Substitutional cobalt on the aluminum site (CoAl) in Al₃YN₄ [Cm] (chemically ordered alloy, 2a site, 4 N neighbors, mean bond length 1.96 Å) was studied in DFT-HSE06 (remark: less sure for a partly filled d or f shell; a charge may not be stable; the host's gap may be too narrow; this method missed its lab check), where its (2+/+) CTL above the VBM equals 0.25 eV, its (2+/+) CTL below the CBM equals 3.49 eV, its (+/0) CTL above the VBM equals 0.29 eV, its (+/0) CTL below the CBM equals 3.45 eV, its (-/3-) CTL above the VBM equals 3.74 eV and its (-/3-) CTL below the CBM equals 0.00 eV.
H loss from BH₃(OH₂)⁺ to give BH₂(OH₂)⁺ in the gas phase was studied in ωB97M-V//ωB97X-D3(BJ) (remark: not checked against measurements), where its energy change on dissociation at 0 K equals 0.49 eV.
Within r2SCAN+rVV10, Yb-doped tetragonal (P42/nmc) HfO₂ with Yb on 12.5% of cation sites and compensating vacancies on 3.12% of O sites (0 GPa, Hf₂₈Yb₄O₆₂ quasirandom supercell, single configuration) (remark: this method missed its lab check; the tetragonal cell is distorted, and is tetragonal only on average; the cell is held, and may deform if free; the atoms moved further after the cell was relaxed, which leaves some stress; nearer to cubic than to tetragonal) is found to have a mean strain-clamped static permittivity, electronic plus ionic of 25.5, a lowest principal static dielectric constant at constant strain of 23.8, a middle eigenvalue of the static dielectric tensor at fixed strain of 24.7 and a largest eigenvalue of the static dielectric tensor at fixed strain of 28.1.
the aqueous oxidation of the Si-Si bond of Si(SiH3)(CH3)(OH)-SiH3 (a cluster model of silicon with carbon) by HO2⁻ (3 further explicit waters, etchant at 1 mol/L, multistep oxidation) was studied in PBE0-D3(BJ)/SMD//B3LYP-D4 (remark: this method missed its lab check), where its free energy of activation ΔG_act (25 °C, max. rise from reactants or any prior minimum) equals 48.1 kJ/mol and its log10(k_Eyring/s⁻¹) per bond at 25 °C with 1 mol/L etchant equals 4.4.
the O-site N dopant in amorphous InGaZnO (In/Ga/Zn = 3/1/2) (original O-site coordination: 1 Ga + 2 In at 1.80, 2.07 and 2.24 Å, respectively) was studied in DFT-r2SCAN (remark: a learned potential made the glass; not checked against measurements, and a related check on crystals missed; a single hole may be bound too weakly; one site in one model), where its (+/0) CTL below the CBM equals 0.09 eV, its (0/-) CTL below the CBM equals 0.19 eV, its (+/0) CTL above the VBM equals 1.06 eV and its (0/-) CTL above the VBM equals 0.95 eV.
The etch step (*N)2(*NH)SiF + H2O(g) → (*N)(*NH)SiF(OH) + *NH (H2O breaking the Si-N back bond (to *N)) on amorphous Si3N4 with 4.3 NH2 and 4.3 NH per nm² (at the Si that starts bonded to F at 1.61, N at 1.70, N at 1.78 and N at 1.82 Å, whose 1.82 Å bond breaks, 1.16 nm² cell) was studied in r2SCAN+rVV10 (remark: this method missed its lab check on barriers; its edge-sharing tetrahedra may be unusually reactive; one patch of a glass that a learned potential made; one site of one small amorphous model; the surface is metastable, as it has a lower form), where its activation energy E_a with respect to the adsorbed reactant state equals 1.33 eV, its transition-state energy relative to the separated reactants equals 0.59 eV and its reverse activation barrier equals 2.64 eV.
Within B2GP-PLYP-D3(BJ)//ωB97X-D3(BJ), the formation of the CO⁺/Rh(SiH₃)(CO)₃⁻ ion pair in electron collisions with free Rh(SiH₃)(CO)₄ molecules (remark: not checked against measurements) is found to have a thermochemical threshold at 0 K of 13.22 eV.
Within vdW-DF2, the F₂/cubic TaN(100) adsorption system (bare surface, distorted) (coverage 0.65 per nm², reacted: split into 2 × F (on Ta), 1 F-F bond opened) (remark: the same calculation in r2SCAN+rVV10 missed its lab check; the clean slab has a lower form in this method; the thin slab distorts; the surface is metastable, as it has a lower form) is found to have an E_ads for reactive adsorption from the gas phase (negative if exothermic) of -9.69 eV.
Within harmonic transition-state theory on r2SCAN+rVV10//rev-vdW-DF2, the reaction Al(Me-amd)Cl* → Al(Me-amd)* + Cl* on Al-terminated θ-CuAl2(001) (Me-amd: N,N'-dimethylacetamidinate) (remark: the same calculation in rev-vdW-DF2 missed its lab check on barriers) is found to have a log10 of the forward rate constant in s⁻¹ at 200 °C of 4.8, a log10 of the forward rate constant in s⁻¹ at 300 °C of 6.2, a log10 of the forward rate constant in s⁻¹ at 400 °C of 7.2 and a log10 of the reverse rate constant in s⁻¹ at 300 °C, per site at unit coverages of 10.0.
Substitutional antimony on the aluminum site (SbAl) in wurtzite aluminum nitride (growth conditions chosen to minimise the dopant's formation energy, chemical potentials of 0 eV (Sb) and -2.23 eV (Al) referenced to the elements) was studied in r2SCAN with HSE06 band edges (remark: an unsure finite-size correction; not checked against measurements), where its defect formation energy at the valence band maximum (q = +2) equals -1.28 eV, its defect formation energy at the valence band maximum (q = -4) equals 26.59 eV and its midgap formation energy equals 4.32 eV.
Within PBE0-D3(BJ) on r2SCAN+rVV10 geometries, the reaction Si-N + NH3 → Si-NH2 + H-N of one molecule with one Si-N bond in amorphous SiOCN with 11% H (modelled as Si40O40N18C10H14) (at one 1.73 Å bond picked as typical, with the attacked Si bonded to 2 O, 1 N and 1 C, and the leaving N to 3 Si at angles of 116° and 118° to the bond) (remark: the glass is a bond-switching model) is found to have a calculated HOMO–LUMO gap at Γ of the initial molecule-free cell of 6.46 eV and a calculated Γ-point electronic gap of the cell in the initial state (molecule in place, not yet reacted) of 6.41 eV.
Within DFT-r2SCAN, an O atom (bonded to 1 Ga and 2 Zn; 3.19 Å from the defect) at interstitial H (charge +1; as a hydroxyl; nearest metals Ga at 2.4 Å, Zn at 2.5 Å, Zn at 2.6 Å, Zn at 3.1 Å and Ga at 3.2 Å) in amorphous InGaZnO_x (In/Ga/Zn molar ratio 5/1/3) (remark: not checked against measurements; a learned potential made the glass; includes a lasting rearrangement of the glass; without the cell's charged background, about 0.2 eV higher per unit of positive charge; with the core hole its sign may differ) is found to have an initial-state contribution to the O 1s binding energy shift from the average over O atoms in the defect-free film of 0.39 eV and an O 1s binding energy shift in the initial-state approximation, relative to the same atom without the defect of -0.01 eV.
Pt on Si's site next to interstitial H in diamond cubic Si [Fd-3m] (net spin 1 μB at charge 0 and 0 μB at charge -1) was studied in HSE06 + one-dimensional multiphonon theory (remark: the spin is unsure; the carrier changes its orbital on the way; from an extrapolated curve; other routes probably dominate; such values missed their lab check badly, and real capture can be far faster), where its direct nonradiative multiphonon hole capture cross section at T = 300 K, initial charge state -1 equals 4.5e-23 cm², its direct nonradiative multiphonon hole capture cross section at T = 450 K, initial charge state -1 equals 7e-21 cm², its hole trapping coefficient at 300 K via direct multiphonon emission, trap charge state -1 prior to capture equals 7e-16 cm³/s and its thermal activation energy of σ_p near 300 K, hole capture by the defect in charge state -1 equals 0.33 eV.
The band of the antisymmetric C-H stretch of CH3 bonded to N (the lower in wavenumber of 2 such; 3 modes per cell) at the reacting site after the step N-H* + Hf(NEtMe)4 → N-Hf(NEtMe)3* + HNEtMe on (101) facet of SiO₂ (α-cristobalite) terminated by NH₂ at an areal density of 4.9 nm⁻² (1.6 nm² supercell) was studied in DFT-PBEsol (remark: one of several forms of this termination; the product may have lower forms), where its average length of the stretching bonds equals 1.112 Å.
Within CCSD(T)//PBE0-D3(BJ), the gas-phase reaction SnMe3(CF3) → SnMe3 + CF3 is found to have a bond dissociation enthalpy (BDE) at 298 K of 298.6 kJ/mol.
Within DFT-r2SCAN, 4H-SiC (P63mc) with N on 0.781% of the C sites (3.8×10²⁰ cm⁻³) (periodic array of neutral dopants, site beside 4 Si (hexagonal), at the undoped r2SCAN lattice, a competing form, moved to the site beside 4 Si (quasi-cubic), site symmetry 3m) (remark: not checked against measurements) is found to have an energy referenced to the most stable defect geometry with local symmetry 3m of 0.03 eV, an average distance from N to its nearest neighbors of 1.913 Å, a shortest N nearest-neighbor distance of 1.912 Å, a d_max(N–NN) of 1.913 Å and a N off-centering distance of 0.00 Å.
Within PBEsol on rescaled r2SCAN geometries, the V_N–He complex in titanium nitride [Fm3̄m] (remark: not checked against measurements) is found to have a log10 of the vacancy concentration per host atom required to trap 50% of the He at 100 °C of -24.9, a log10 of the vacancy concentration per host atom required to trap 50% of the He at 400 °C of -14.4 and a log10 of the vacancy concentration per host atom required to trap 50% of the He at 800 °C of -9.6.
Within a collision-limit estimate on ωB97M(2)//PBE0-D3(BJ) with Lindemann falloff, the gas-phase reaction TiCpCl3 → TiCpCl2 + Cl (remark: not checked against measurements) is found to have a log10 of the upper limit to the rate constant in s⁻¹ at 300 °C in 100 Pa of N₂ of -15.9.
Within r2SCAN+rVV10, Hf₀.₅Zr₀.₅O₂ in the monoclinic P21/c phase with cation-site fractions of 3.12% Gd and 3.12% Sc and a compensating O-site vacancy fraction of 1.56% (0 GPa, Hf₁₅Zr₁₅GdScO₆₃ quasirandom supercell, single configuration) (remark: not checked against measurements) is found to have an energy relative to the polar o-phase (Pca2_1) of -32.2 meV per formula unit.
the gas-phase dissociative electron attachment e⁻ + CF3CF2CH3 → C2F5⁻ + CH3 (parent molecule: 1,1,1,2,2-pentafluoropropane) was studied in CCSD(T)//ωB97X-D3(BJ) (remark: not checked against measurements), where its thermochemical threshold at 0 K equals 2.35 eV.
Within RPBE//rev-vdW-DF2, Ni(CO)₂/Ni(111) (remark: the same calculation in rev-vdW-DF2 missed its lab check) is found to have a ΔE_form (ref. Ni(s), CH₄(g), H₂O(g), H₂(g)) of 3.66 eV.
gaseous In(NH2)2⁻ (singlet, anion of: diamidoindium) was studied in ωB97X-D3(BJ), where its Hirshfeld atomic charge of In equals -0.13 e and its sum of Hirshfeld atomic charges within each amido ligand equals -0.43 e.
Within DFT-r2SCAN, a Zn atom (neighbours O at 1.95, 1.97, 2.05 and 2.43 Å; nearest metal Ga at 2.70 Å; 1.87 Å from the defect) at an O vacancy holding one H (charge 0; as H on metal; the missing O was bonded to 2 Ga and 1 Zn; nearest metals Ga at 1.7 Å, Zn at 1.9 Å, Ga at 1.9 Å, Ga at 2.9 Å and Zn at 3.5 Å) in amorphous InGaZnO_x (In/Ga/Zn molar ratio 1/3/2) (remark: a learned potential made the glass; this form is never the stable one in HSE06) is found to have a s-orbital spin population in the atom's PAW sphere of 0.036 electrons, a p-electron spin moment of the atom within its PAW sphere of 0.048 electrons and an on-site d spin population (PAW sphere) of 0.018 electrons.
Within RPBE on rescaled r2SCAN geometries, a free-standing 0.49 nm thick (11-20) film of MoP [P-6m2] (3 atomic layers, 300 K, current along [1-100]) (remark: not checked against measurements) is found to have a ballistic electrical conductance per unit transverse length of 2.27 G₀/nm, an area-normalized ballistic conductance of 0.360 ×10¹⁵ S/m², a ballistic conductance per unit area relative to bulk of 0.602 and an electrical conductivity normalized to the bulk value for the same constant relaxation time of 0.348.
Within DFT-r2SCAN, Ir interstitial in a-Ta₄N₅ (relaxed from the largest voids, site-averaged) (remark: a learned potential made the glass) is found to have a q_Bader(Ir) at the lowest-barrier saddle point of -0.48 e, a volume enclosed by the zero-flux surfaces around Ir at the lowest-barrier hop's saddle point of 20.4 Å3, a magnetic moment of Ir at the saddle point of the lowest-barrier hop of 0.0 μB and a minimum Ir–neighbour separation at the saddle point of the most facile hop of 2.12 Å.
Within optB88-vdW//rev-vdW-DF2, the surface reaction SiCl₃OCH(CH₃)₂(ads) → SiCl₂OCH(CH₃)₂(ads) + Cl(ads) on C49-TiSi₂(021) with Si termination (lattice parameters a < c < b) (remark: not checked against measurements) is found to have a ΔE of reaction with adsorbates at infinite separation of -1.09 eV.
Interstitial Fe in BN [F-43m] was studied in DD-RSH-CAM (remark: a lower state may be missing; this method missed its lab check on levels), where its emission linewidth at 300 K for electron capture by the +2 charge state equals 0.73 eV.
Within r2SCAN+rVV10//rev-vdW-DF2, B20 AlPt [P2₁3] (remark: not checked against measurements) is found to have a Gibbs free energy of formation at 200 °C (harmonic approximation) of -1.076 eV per atom, a Gibbs free energy of formation at 300 °C (harmonic approximation) of -1.072 eV per atom and a Gibbs free energy of formation at 400 °C (harmonic approximation) of -1.069 eV per atom.
Within binary-encounter-Bethe (BEB) theory on Hartree-Fock orbitals with an ωB97M-V threshold, gaseous BiI (name: bismuth monoiodide) (remark: not checked against measurements) is found to have a total electron-impact ionization cross section Q_ion(8 eV) of 0.0679 Å², a total electron-impact ionization cross section Q_ion(10 eV) of 0.892 Å², a total electron-impact ionization cross section Q_ion(12 eV) of 2.42 Å², a total electron-impact ionization cross section Q_ion(15 eV) of 4.77 Å², a total electron-impact ionization cross section Q_ion(20 eV) of 7.42 Å² and a total electron-impact ionization cross section Q_ion(30 eV) of 10.1 Å².
Within scalar-relativistic r2SCAN, an isolated pair of neutral Ga and Ba atoms (lowest electronic state found, relative to the separate atoms) (remark: not checked against measurements) is found to have a V(r = 0.7 Å) of 809.2 eV, a V(r = 0.8 Å) of 487.1 eV, a V(r = 0.9 Å) of 298.1 eV, a V(r = 1 Å) of 189.3 eV, a V(r = 1.1 Å) of 124.8 eV and a V(r = 1.2 Å) of 84.38 eV.
CCCHCHC(C)CC(ads) → CHCHCC(ads) + CCCC(ads) on Ru(101̄5) was studied in r2SCAN+rVV10//rev-vdW-DF2 (remark: not checked against measurements), where its ΔE of reaction with adsorbates at infinite separation equals 0.12 eV.
Within RPBE, the Σ15 (5-12)[11-2] symmetric tilt grain boundary in CsCl-type RuAl (remark: not checked against measurements) is found to have a work of separation, W_sep of 3.19 J/m².